Task: estimate the transition-state theory on HSE06-D3(BJ)//r²SCAN+rVV10 result for the reaction O-Sn(NMe2)3* → O-Sn(NMe2)(NMeCH2)* + HNMe2 (hydrogen transfer between ligands; following O-H* + Sn(NMe2)4 → O-Sn(NMe2)3* + HNMe2; the grafted Sn is bonded to one O of the surface) on α-cristobalite SiO2(101) surface with a single-silanol density of 4.9 nm⁻² (slab model with a 1.63 nm² lateral cell) (remark: not checked against measurements; a lower path may exist).
Answer: log10 of the rate constant of crossing the barrier in s⁻¹ (100 °C) -14.4, log10 of the rate constant of crossing the barrier in s⁻¹ (200 °C) -8.8, log10 of the rate constant of crossing the barrier in s⁻¹ (300 °C) -5.1 and log10 of the rate constant of crossing the barrier in s⁻¹ (400 °C) -2.5

Task: estimate the transition-state theory on r²SCAN+rVV10 result for the etch step (*O)2(*SiH)SiF + HF(g) + H2O(g) → (*O)(*SiH)SiF2 + *OH + H2O(g) (HF breaking the Si-O back bond, with H2O as the proton's relay; O inserted in two of its back bonds) on H-terminated Si(100)-(2×1) (one H per dimer atom) (simulation box with 1.18 nm² in-plane area) (remark: this method missed its lab check on barriers).
Answer: log10 of the rate constant of crossing the barrier in s⁻¹ (from the adsorbed state, 25 °C) 0.3, log10 of the rate constant of crossing the barrier in s⁻¹ (from the adsorbed state, 250 °C) 5.0 and log10 of the rate constant of crossing the barrier in s⁻¹ (from the adsorbed state, 600 °C) 7.5